Calculated properties

formula & case & functional & interatomic distance from manganese to the carbon atom of the leaving ligand in the reactant [angstrom] & Σ(Wiberg-Mayer bond orders) to the leaving ligand & compliance-based force constant of the bond that breaks [N/m] & sum of Bader atomic charges over the leaving ligand in the reactant [e] & electronic dissociation energy with fragments kept at their geometries in the reactant [kJ/mol] \\
\hline
gas-phase reaction MnEt(CO)5 → Mn(CO)5 + Et & - & PBE0-D3(BJ) & 2.191 & 0.47 & 127 & -0.21 & 216 \\
the gas-phase reaction MnCp(CO)2(py) → MnCp(CO)(py) + CO & py: pyridine & PBE0-D3(BJ) & 1.762 & 1.12 & 338 & -0.33 & 214 \\